crystal; system; theory; remark; oxygen-17 quadrupolar coupling C_Q [MHz]
underdense amorphous InGaZnO4 of density 5.53 g/cm³; O atom (bonded to 1 Ga and 3 Zn at 1.84 to 2.21 Å), melt-quench model no. 5, without defects; r2SCAN with semicore states; "such values missed their lab check; a learned potential made the glass"; -4.48